DFT results

Compound; Case; Theory; Remark; Workfunction [eV]
CrPSe4; two-dimensional crystal; LDA; -; 5.20
HfVTe4; two-dimensional crystal; PBEsol; -; 4.83
TiSSe; two-dimensional crystal; r2SCAN; doubtful; 5.48
MoReSe3S; sheet; PBEsol; -; 4.28
ZrMoSe2Te2; two-dimensional crystal; LDA; doubtful; 4.81
NbSe2 (niobium diselenide); two-dimensional crystal, under an in-plane biaxial strain of +3.6%; PBE; -; 5.63
TaMoS4; two-dimensional crystal, uniaxially strained in-plane by -0.5%, normal to a shortest lattice vector; PBE+SOC; -; 5.94
MnCrO4 (manganese chromate); two-dimensional crystal, using the FeCrO4 cell parameters; WC; -; 7.18
MoZrSe4; two-dimensional crystal, using the MoReSe4 cell parameters; PW91; -; 5.40
WS2 (tungsten disulfide); two-dimensional crystal, under an in-plane biaxial strain of +3%; PBEsol; -; 5.71
NbWMo2S5Se3; two-dimensional crystal, under an in-plane biaxial strain of +1%; PBE; doubtful; 5.61
TiSnSe4; two-dimensional crystal; PBEsol; -; 5.76